First-principles data

compound & symmetry & system & method & remark & result \\
\hline
K$_2$SnNbO$_6$ & Fm$\bar{3}$m & - & HSE06 & doubtful: it includes the strain energy of another functional's geometry & E$_{form}$ -1.9 eV atom⁻¹ \\
SrLa$_2$Au & P4mm & - & PET-OMat-S (machine-learned potential) & - & polycrystalline shear modulus in the Voigt-Reuss-Hill approximation 15.42 GPa; Young's modulus E in the Hill approximation 38.31 GPa; elastic stiffness c11 49.93 GPa; elastic stiffness c12 12.37 GPa; elastic stiffness c13 15.99 GPa; elastic stiffness c33 36.03 GPa \\
Be$_5$STe$_4$ & R3m & +2% biaxial strain in the (10-10) plane, other dimensions held & SevenNet-l3i5 (machine-learned potential) & - & strain energy 6.293 meV atom⁻¹; average in-plane stress (tensile positive) 2.233 GPa \\
Au3Si & I4/mcm & - & HSE06 & - & electronic density of states near the Fermi level (within about 0.2 eV) 0.355 states/eV per atom \\
In2Al2PAs3 & P-4m2 & +2% biaxial strain in the (110) plane, other dimensions held & PBEsol+D4 & - & lowest zone-center optical phonon frequency (negative if imaginary) 56.00 1/cm \\
RuIrPbO$_6$ & P312 & at 8 GPa & PET-OMat-S (machine-learned potential) & without LO-TO splitting & highest optical phonon frequency at Γ 601 1/cm \\
Ag$_3$NbSe$_2$Te$_2$ & Cmm2 & - & SOGGA & - & reciprocal of the direction-averaged inverse hole effective mass 0.492 m_e \\
HfSi$_4$C$_5$ & Cm & on the lattice of GeSi4C5 & PBEsol & - & electronic density of states near the Fermi level (within about 0.2 eV) 0.252 states/eV per atom \\